Relaxed structures from a DFT study of these cases:
- interstitial S in RuAl (Pm-3m)
- S on Ru's site in RuAl (Pm-3m)
- S on Al's site in RuAl (Pm-3m)
- S on Al's site near Al on Ru's site in RuAl (Pm-3m)

They can include metastable forms and reference structures, such as a clean host or a free molecule. Learned potentials proposed many of the starting structures, and made any amorphous part.

A periodic cell (Al108Ru107S), relaxed in r2SCAN:
216
Lattice="8.9509 8.9509 8.9509 -8.9509 8.9509 -8.9509 -8.9509 -8.9509 8.9509" pbc="T T T"
Al -7.399 7.399 -7.299
Al -10.442 4.466 -4.467
Al -7.463 4.473 -4.473
Al -4.476 4.476 -4.475
Al -7.465 7.465 -4.483
Al -4.473 7.463 -4.473
Al -4.466 10.442 -4.467
Ru -8.95 2.981 -2.98
Ru -5.97 2.982 -2.982
Ru -8.953 5.969 -2.985
Ru -5.971 5.971 -2.986
Ru -2.982 5.97 -2.982
Ru -5.969 8.953 -2.985
Ru -2.981 8.95 -2.98
Al -1.568 1.568 -1.568
Al -10.444 1.489 -1.49
Al -4.467 1.489 -1.488
Al -10.445 4.474 -1.492
Al -7.46 4.479 -1.494
Al -4.483 4.483 -1.491
Al -1.489 4.467 -1.488
Al -10.437 7.462 -1.492
Al -7.463 7.463 -1.492
Al -4.479 7.46 -1.494
Al -7.462 10.437 -1.492
Al -4.474 10.445 -1.492
Al -1.489 10.444 -1.49
Ru -11.944 0.009 0.009
Ru -8.954 0 0
Ru -5.963 0.001 0.001
Ru -2.897 0.014 0.014
Al -0.013 0.013 0.013
Ru -0.014 2.897 0.014
Ru -14.908 2.981 0.008
Ru -11.94 2.974 -0.003
Ru -8.95 2.987 -0.002
Ru -5.972 2.982 -0.002
Ru -2.993 2.993 -0.001
Ru -8.952 5.964 0.001
Ru -5.971 5.971 0
Ru -2.982 5.972 -0.002
Ru -0.001 5.963 0.001
Ru -5.964 8.952 0.001
Ru -2.987 8.95 -0.002
Ru 0 8.954 0
Ru -2.974 11.94 -0.003
Ru -0.009 11.944 0.009
Ru -2.981 14.908 0.008
Al -10.444 -1.49 1.489
Al -4.467 -1.488 1.489
Al -13.448 1.478 1.478
Al -10.441 1.493 1.493
Al -7.46 1.487 1.487
Al -4.473 1.492 1.492
Al -10.449 4.47 1.488
Al -7.459 4.477 1.493
Al -4.48 4.48 1.485
Al -1.492 4.473 1.492
Al 1.488 4.467 1.489
Al -7.46 7.46 1.494
Al -4.477 7.459 1.493
Al -1.487 7.46 1.487
Al -4.47 10.449 1.488
Al -1.493 10.441 1.493
Al 1.49 10.444 1.489
Al -1.478 13.448 1.478
Al -1.568 -1.568 1.568
Al -1.577 1.577 1.577
Al 1.568 1.568 1.568
Ru -0.014 0.014 2.897
Ru -8.95 -2.98 2.981
Ru -5.97 -2.982 2.982
Ru -14.908 0.008 2.981
Ru -11.94 -0.003 2.974
Ru -8.95 -0.002 2.987
Ru -5.972 -0.002 2.982
Ru -2.993 -0.001 2.993
Ru -14.893 3.007 3.007
Ru -11.935 2.982 2.982
Ru -8.951 2.981 2.981
Ru -5.972 2.982 2.982
Ru -3.011 3.011 3.011
Ru 0.001 2.993 2.993
Ru -11.927 5.972 2.988
Ru -8.961 5.961 2.983
Ru -5.959 5.959 2.986
Ru -2.982 5.972 2.982
Ru 0.002 5.972 2.982
Ru 2.982 5.97 2.982
Ru -5.961 8.961 2.983
Ru -2.981 8.951 2.981
Ru 0.002 8.95 2.987
Ru 2.98 8.95 2.981
Ru -5.972 11.927 2.988
Ru -2.982 11.935 2.982
Ru 0.003 11.94 2.974
Ru -3.007 14.893 3.007
Ru -0.008 14.908 2.981
Al -7.463 7.463 4.372
Al -10.442 -4.467 4.466
Al -7.463 -4.473 4.473
Al -4.476 -4.475 4.476
Al -10.445 -1.492 4.474
Al -7.46 -1.494 4.479
Al -4.483 -1.491 4.483
Al -1.489 -1.488 4.467
Al -10.449 1.488 4.47
Al -7.459 1.493 4.477
Al -4.48 1.485 4.48
Al -1.492 1.492 4.473
Al 1.488 1.489 4.467
Al -10.427 4.478 4.478
Al -7.464 4.476 4.476
Al -4.477 4.477 4.477
Al -1.485 4.48 4.48
Al 1.491 4.483 4.483
Al 4.475 4.476 4.476
Al -10.419 7.465 4.504
Al -4.476 7.464 4.476
Al -1.493 7.459 4.477
Al 1.494 7.46 4.479
Al 4.473 7.463 4.473
Al -7.465 10.419 4.504
Al -4.478 10.427 4.478
Al -1.488 10.449 4.47
Al 1.492 10.445 4.474
Al 4.467 10.442 4.466
Ru -11.947 5.939 5.939
Ru -5.939 11.947 5.939
Ru -8.953 -2.985 5.969
Ru -5.971 -2.986 5.971
Ru -2.982 -2.982 5.97
Ru -8.952 0.001 5.964
Ru -5.971 0 5.971
Ru -2.982 -0.002 5.972
Ru -0.001 0.001 5.963
Ru -11.927 2.988 5.972
Ru -8.961 2.983 5.961
Ru -5.959 2.986 5.959
Ru -2.982 2.982 5.972
Ru 0.002 2.982 5.972
Ru 2.982 2.982 5.97
Ru -8.884 6.016 6.016
Ru -5.993 5.993 5.993
Ru -2.986 5.959 5.959
Ru 0 5.971 5.971
Ru 2.986 5.971 5.971
Ru -6.016 8.884 6.016
Ru -2.983 8.961 5.961
Ru -0.001 8.952 5.964
Ru 2.985 8.953 5.969
Ru -2.988 11.927 5.972
Ru -8.873 8.873 6.2
S -7.309 7.309 7.309
Al -7.399 -7.299 7.399
Al 7.299 7.399 7.399
Al -7.465 -4.483 7.465
Al -4.473 -4.473 7.463
Al -10.437 -1.492 7.462
Al -7.463 -1.492 7.463
Al -4.479 -1.494 7.46
Al -7.46 1.494 7.46
Al -4.477 1.493 7.459
Al -1.487 1.487 7.46
Al -7.463 4.372 7.463
Al -10.419 4.504 7.465
Al -4.476 4.476 7.464
Al -1.493 4.477 7.459
Al 1.494 4.479 7.46
Al 4.473 4.473 7.463
Al -4.372 7.463 7.463
Al -1.494 7.46 7.46
Al 1.492 7.463 7.463
Al 4.483 7.465 7.465
Al -4.504 10.419 7.465
Al 1.492 10.437 7.462
Ru -6.016 6.016 8.884
Ru -8.873 6.2 8.873
Ru -6.2 8.873 8.873
Ru -5.969 -2.985 8.953
Ru -2.981 -2.98 8.95
Ru -5.964 0.001 8.952
Ru -2.987 -0.002 8.95
Ru 0 0 8.954
Ru -5.961 2.983 8.961
Ru -2.981 2.981 8.951
Ru 0.002 2.987 8.95
Ru 2.98 2.981 8.95
Ru -2.983 5.961 8.961
Ru -0.001 5.964 8.952
Ru 2.985 5.969 8.953
Al -4.466 -4.467 10.442
Al -7.462 -1.492 10.437
Al -4.474 -1.492 10.445
Al -1.489 -1.49 10.444
Al -4.47 1.488 10.449
Al -1.493 1.493 10.441
Al 1.49 1.489 10.444
Al -7.465 4.504 10.419
Al -4.478 4.478 10.427
Al -1.488 4.47 10.449
Al 1.492 4.474 10.445
Al 4.467 4.466 10.442
Al -4.504 7.465 10.419
Al 1.492 7.462 10.437
Ru -2.974 -0.003 11.94
Ru -0.009 0.009 11.944
Ru -5.972 2.988 11.927
Ru -2.982 2.982 11.935
Ru 0.003 2.974 11.94
Ru -5.939 5.939 11.947
Ru -2.988 5.972 11.927
Al -1.478 1.478 13.448
Ru -2.981 0.008 14.908
Ru -3.007 3.007 14.893
Ru -0.008 2.981 14.908
